Calculated properties

Crystal, Symmetry, Theory, Result
monoclinic TaNbRe2, C2/m, DFT-PBEsol, D(E) averaged from about 0.2 eV below to about 0.2 eV above EF 0.563 states/eV per atom; average band velocity magnitude at EF 6.276 10⁵ m/s
rhombohedral AlB2N3, R32, rVV10, CBM effective mass 0.88 m0